Computed values

intermetallic PdCu$_8$ (space group I4/mmm), (1 0 0) slab, thickness t = 11.5 Å | r2SCAN | workfunction: 4.47 eV
Ta6Zn7 (space group R-3m), (10-11) surface, 4.3 Å film | HSE06 | workfunction: 4.12 eV
intermetallic NbMnCoGa (space group F$\bar{4}$3m), (1 1 0) slab, thickness t = 6.2 Å | HISS (remark: doubtful) | workfunction: 4.56 eV
niobium tungsten molybdenum sulfide NbW$_2$MoS$_8$ (space group Pm), freestanding sheet, 1-layer | rVV10 | workfunction: 5.93 eV
intermetallic ZrIr$_2$In (space group I4/mmm), (1 0 0) slab, thickness t = 6.4 Å | r2SCAN+D3(BJ)-ATM | workfunction: 4.23 eV
intermetallic Co$_2$Ag$_2$Cu$_3$ (space group C2/m), (1 0 0) slab, thickness t = 8.5 Å | r2SCAN | workfunction: 4.24 eV
lanthanum aluminum silicide La$_2$AlSi (space group Pmc2$_1$), (0 1 0) slab, thickness t = 12.1 Å | LDA | workfunction: 3.37 eV
intermetallic Sr$_2$Pd (space group Pnma), (0 0 1) slab, thickness t = 9.6 Å | LDA | workfunction: 1.20 eV
titanium nickel germanide TiNiGe$_2$ (space group P4/nmm), (1 0 0) slab, thickness t = 11.0 Å | PBEsol | workfunction: 4.47 eV
tungsten manganese silicide WMn$_2$Si (space group Fm$\bar{3}$m), (1 1 0) slab, thickness t = 8.1 Å | WC (remark: doubtful) | workfunction: 4.61 eV
titanium ruthenium silicide Ti$_2$RuSi$_2$ (space group P4/mbm), (1 0 0) slab, thickness t = 6.1 Å | N12 | workfunction: 4.02 eV
intermetallic MnNiSn (space group P6$_3$/mmc), (11$\bar{2}$0) slab, thickness t = 8.6 Å | rMS-RPBEl | workfunction: 4.39 eV